r²SCAN gives an O atom (bonded to 1 In, 1 Ga and 1 Zn; 3.83 Å from the defect) at interstitial H (charge -1; as H on metal; nearest metals In at 1.9 Å, In at 2.0 Å, Ga at 3.2 Å, Ga at 3.3 Å and Ga at 3.4 Å) in non-crystalline InGaZnO4 (remark: such values missed their lab check; a learned potential made the glass; usually not the lowest form at this charge; includes a lasting rearrangement of the glass; the sign means little, as η is near 1) an oxygen-17 quadrupolar coupling C_Q of -4.86 MHz and an electric-field-gradient (EFG) asymmetry η of 0.94.